Task: estimate the LDA result for MnAu3 (I4/mmm) (remark: doubtful: it includes the strain energy of another functional's geometry).
Answer: formation enthalpy 0.06 eV atom⁻¹

Q: What does PET-OMat-S (machine-learned potential) give for B2PAs (I-42d)?
A: The formation enthalpy is -0.21 eV atom⁻¹.

Q: What does r²SCAN give for Pd6Ag2B (Fm-3m)?
A: The formation enthalpy is -0.20 eV atom⁻¹.

Q: What does MS-PBEl give for KCuHfS3 (Cmcm) (remark: doubtful: it includes the strain energy of another functional's geometry)?
A: The formation enthalpy is -1.26 eV atom⁻¹.

Task: estimate the GGA-PBEsol result for ordered Ta0.25Nb1.75N3 (Pm).
Answer: formation enthalpy -1.13 eV atom⁻¹

Q: What does vdW-DF3-opt1 give for Zn3BiI3 (Pm) (remark: doubtful: it includes the strain energy of another functional's geometry)?
A: The formation enthalpy is -0.49 eV atom⁻¹.

Task: estimate the r²SCAN result for Ba2SrSTeSe (Pm).
Answer: formation enthalpy -2.26 eV atom⁻¹

Task: estimate the SevenNet-l3i5 (machine-learned potential) result for Sr3SeTe2 (Immm).
Answer: formation enthalpy -1.84 eV atom⁻¹